Simulation summary

Formula  Space group  Case  Functional  Ionization potential [eV]
(111)-oriented Mg3P2 surface  Pn-3m  7.0 Å film  PBE+D3  3.9